DFT results

* bcc cobalt: r2SCAN meta-GGA Co 3d projected DOS at the Fermi level (states/eV per Co atom) 0.83